First-principles data

sinoite (Si2N2O), point defect O_N, M_tot = 1 μ_B at q = -2, M_tot = 0 μ_B at q = -3; DD-r2SCAN (remark: one charge is never the lowest (negative U); one vibration describes it poorly; such values missed their lab check); Huang-Rhys parameter for charge state -2, from the relaxed geometry of charge state -3: 35; effective phonon energy ħΩ in charge state -2, along the -2/-3 configuration coordinate: 49 meV; Huang-Rhys parameter for charge state -3, from the relaxed geometry of charge state -2: 43; effective phonon energy ħΩ in charge state -3, along the -2/-3 configuration coordinate: 28 meV; PL FWHM (0 K, hole capture, initial charge -3): 0.53 eV
diamond cubic Si, Na_i-C_Si pair, M_tot = 0 μ_B at q = +1, M_tot = 1 μ_B at q = 0; DD-r2SCAN (remark: a lower electronic state was found; one charge is never the lowest (negative U); the pair isn't bound at some charges; one vibration describes it poorly; such values missed their lab check); Huang-Rhys parameter for charge state +1, from the relaxed geometry of charge state 0: 25; effective phonon energy ħΩ in charge state +1, along the +1/0 configuration coordinate: 39 meV; effective phonon energy ħΩ in charge state 0, along the +1/0 configuration coordinate: 18 meV
β-Si3N4, C_Si-B_Si pair, M_tot = 1 μ_B at q = -2, M_tot = 0 μ_B at q = -3; DD-r2SCAN (remark: the pair isn't bound at some charges; one vibration describes it poorly; such values missed their lab check); Huang-Rhys parameter for charge state -2, from the relaxed geometry of charge state -3: 33; effective phonon energy ħΩ in charge state -2, along the -2/-3 configuration coordinate: 80 meV; Huang-Rhys parameter for charge state -3, from the relaxed geometry of charge state -2: 22; effective phonon energy ħΩ in charge state -3, along the -2/-3 configuration coordinate: 93 meV; PL FWHM (0 K, hole capture, initial charge -3): 0.70 eV